{"formula": "cyclo[CCCH2CH2CHCHCH2CH](ads) + O(ads) → cyclo[CCCH2CHCHCHCH2CH](ads) + OH(ads) on Rh(211)", "xc": "RPBE//rev-vdW-DF2", "E_act vs. separately adsorbed reactants [eV]": 1.76}
{"formula": "elementary step SiN(CH3)2* + H* → HN(CH3)2* + Si* on tetragonal MoSi2(112) with Si termination", "xc": "RPBE//rev-vdW-DF2", "remark": "the saddle is only one stage's, and another may be higher; DFT didn't follow the whole path", "E_act vs. separately adsorbed reactants [eV]": 1.00}
{"formula": "Zn(C2H5)2(a) + MoO2F2(a) → Zn(C2H5)2F(a) + MoO2F(a) on a Mo(110) surface", "xc": "r²SCAN+rVV10//rev-vdW-DF2", "remark": "the same calculation in rev-vdW-DF2 missed its lab check; a lower path, on which other bonds change too, may exist; only an estimate, as no saddle converged", "E_act vs. separately adsorbed reactants [eV]": 0.66}
{"formula": "*IrF2 + *H → *IrF + *HF on the mixed Al/Ir-terminated IrAl(110) surface", "xc": "optB88-vdW//rev-vdW-DF2", "remark": "the same calculation in rev-vdW-DF2 missed its lab check; the surface itself rearranges; a lower path, on which other bonds change too, may exist; only an estimate, as no saddle converged; further bonds break past the saddle", "E_act vs. separately adsorbed reactants [eV]": 1.29}
{"formula": "the reaction Nb(CH3)3Cl2* + H* → Nb(CH3)3Cl* + HCl* on Si-terminated NbSi2(10-12)", "xc": "r²SCAN+rVV10//rev-vdW-DF2", "remark": "the same calculation in rev-vdW-DF2 missed its lab check; a lower path, on which other bonds change too, may exist", "E_act vs. separately adsorbed reactants [eV]": 1.89}
{"formula": "reaction MoCp(NH)* + H* → Mo(NH)* + CpH* on Mo/N-terminated β-Mo2N(001)", "xc": "optB88-vdW//rev-vdW-DF2", "remark": "the same calculation in rev-vdW-DF2 missed its lab check; the saddle is only one stage's, and another may be higher; the barrier may be too low, as DFT didn't follow the whole path; DFT didn't follow the whole path; the saddle is mainly another motion than the bond's breaking", "E_act vs. separately adsorbed reactants [eV]": 2.37}
{"formula": "the reaction CH2CHC(O)CHCHCHCH* + O* → CH2CHC(O)CHCHCHC* + OH* on Ni(111)", "xc": "optB88-vdW//rev-vdW-DF2", "remark": "the same calculation in rev-vdW-DF2 missed its lab check; close to its periodic image, so may depend on the cell's size", "E_act vs. separately adsorbed reactants [eV]": 1.32}
{"formula": "reaction Ru(C2H5)Cp(CO)2* + O* → Ru(C2H5)(CO)2* + cyclo[CH(O)CHCHCHCH]* on Ru(10-15)", "xc": "r²SCAN+rVV10//rev-vdW-DF2", "remark": "the same calculation in rev-vdW-DF2 missed its lab check; the saddle is only one stage's, and another may be higher; DFT didn't follow the whole path; the saddle is mainly another motion than the bond's breaking", "E_act vs. separately adsorbed reactants [eV]": 1.85}